First-principles data

- SnPb4SeTe4 in R3m: rev-vdW-DF2 energy of formation -0.41 eV/atom
- Th5Sb3 in P63/mcm: r2SCAN energy of formation -0.79 eV/atom
- SnPb2Ge3 in I-4m2: PBE energy of formation 0.18 eV/atom
- CuAlTe2 (copper aluminium ditelluride) in P3m1: PBEsol energy of formation -0.21 eV/atom
- Mg3Zn5O8 in Pm, Pm order with 42% unlike pairs: LDA energy of formation -2.20 eV/atom
- HgPbSSe in P3m1: PET-OMat-S (machine-learned potential) (remark: doubtful: it includes the strain energy of another functional's geometry) energy of formation -0.27 eV/atom
- Hg2SeS in P-4m2: MACE-MPA-0 (machine-learned potential) energy of formation -0.17 eV/atom
- WCo2Al in Fm-3m: PBE energy of formation -0.18 eV/atom